First-principles data

Cu(111) with Zn in a quarter of its top layer / r²SCAN+rVV10 (remark: the added element's arrangement is assumed) / ε$_{d}$ (surface-layer Cu, E$_{F}$ = 0): -2.75 eV / ε$_{d}$ (surface-layer Zn, E$_{F}$ = 0): -7.20 eV